{"formula": "Co(CH2CHCH2)(ads) on (Co,Si)-terminated CoSi(100) (Si precoverage = 15.4 atoms/nm²)", "case": "slab cell with a surface area of 1.17 nm²", "xc": "rev-vdW-DF2", "remark": "the surface itself rearranges; the layer rearranges into a higher form than its reference, and a lower one may exist", "sum of net atomic Bader charges over the adsorbate [e]": -1.05, "adsorption-induced work function change [eV]": -0.39, "highest adsorbate normal-mode frequency (harmonic approximation) [cm⁻¹]": 3115}
{"formula": "Zr(NEtMe)4 adsorbed on amorphous Al2O3 with 7.2 F per nm²", "case": "molecularly adsorbed at 0.45 per nm²", "xc": "r²SCAN+rVV10", "remark": "one small patch, and a learned potential made the glass; the surface is metastable, as it has a lower form", "adsorbate charge state from Bader charge analysis (net charge, electron gain negative) [e]": 0.09, "adsorption-induced vacuum level shift [eV]": -1.35}
{"formula": "H2S adsorbed on Ru(0001), with a quarter layer of O in hcp hollows (2×2)", "case": "coverage 0.99 per nm², intact", "xc": "r²SCAN+rVV10", "adsorbate charge state from Bader charge analysis (net charge, electron gain negative) [e]": 0.14, "work function change upon adsorption [eV]": -0.57}
{"formula": "tricarbonyl(1,3-cyclohexadiene)ruthenium adsorbed on Si(100)-(2×1), with one OH and one H on each dimer, and every OH on the same side of the row", "case": "molecularly adsorbed at 0.85 per nm²", "xc": "r²SCAN+rVV10", "adsorbate charge state from Bader charge analysis (net charge, electron gain negative) [e]": 0.00, "adsorption-induced vacuum level shift [eV]": -0.03}
{"formula": "CH3CH2CH adsorbed on Rh(211)", "xc": "rev-vdW-DF2", "sum of net atomic Bader charges over the adsorbate [e]": -0.15, "ΔWF on adsorption, 1.07 nm² per adsorbate [eV]": -0.30, "highest adsorbate normal-mode frequency (harmonic approximation) [cm⁻¹]": 3006}
{"formula": "Hf(NEt2)4 adsorbed on bare Mo(110)", "case": "molecularly adsorbed at 0.65 per nm²", "xc": "r²SCAN+rVV10", "adsorbate charge state from Bader charge analysis (net charge, electron gain negative) [e]": -0.48, "work function change upon adsorption [eV]": -1.68}
{"formula": "SiPh(OMe)3 adsorbed on Si0.5Ge0.5(100)-(2×1), with one H on each dimer atom", "case": "molecularly adsorbed at 0.41 per nm²", "xc": "r²SCAN+rVV10", "remark": "one random arrangement of the alloy", "adsorbate charge state from Bader charge analysis (net charge, electron gain negative) [e]": -0.03, "adsorption-induced vacuum level shift [eV]": -0.17}
{"formula": "SiH2OCH3 adsorbed on Si-terminated NbSi2(10-12)", "xc": "rev-vdW-DF2", "remark": "the surface itself rearranges", "sum of net atomic Bader charges over the adsorbate [e]": -0.74, "ΔWF on adsorption, 1.53 nm² per adsorbate [eV]": -0.52, "highest adsorbate normal-mode frequency (harmonic approximation) [cm⁻¹]": 3052}
{"formula": "Al(CH3)3I on Al/Sc-terminated Al3Sc(111)", "xc": "rev-vdW-DF2", "remark": "an adsorbate has partly split", "sum of net atomic Bader charges over the adsorbate [e]": -0.74, "ΔWF on adsorption, 1.16 nm² per adsorbate [eV]": 0.11, "highest adsorbate normal-mode frequency (harmonic approximation) [cm⁻¹]": 3009}
{"formula": "InEt3 adsorbed on hydroxylated β-Ga2O3(010), with 5.8 terminal OH and 5.8 bridging OH per nm²", "case": "molecularly adsorbed at 0.73 per nm²", "xc": "r²SCAN+rVV10", "adsorbate charge state from Bader charge analysis (net charge, electron gain negative) [e]": -0.03, "adsorption-induced vacuum level shift [eV]": 0.40}
{"formula": "3-hexyne adsorbed on amorphous SiO2 with 2.1 OSiMe3 and 2.1 OH per nm²", "case": "coverage 0.69 per nm², intact", "xc": "r²SCAN+rVV10", "remark": "distant slab atoms move, so it may depend on the cell's size; one small patch, and a learned potential made the glass; the surface is metastable, as it has a lower form; at best metastable, as a reacted form is lower in r2SCAN+rVV10", "adsorbate charge state from Bader charge analysis (net charge, electron gain negative) [e]": 0.02, "adsorption-induced vacuum level shift [eV]": -0.04}
{"formula": "SiH2F on the (211) surface of iridium", "xc": "rev-vdW-DF2", "remark": "a pose with a barely broken bond is lower; some starts fell apart, so it may be short-lived", "sum of net atomic Bader charges over the adsorbate [e]": 0.40, "ΔWF on adsorption, 1.09 nm² per adsorbate [eV]": 0.01, "highest adsorbate normal-mode frequency (harmonic approximation) [cm⁻¹]": 2146}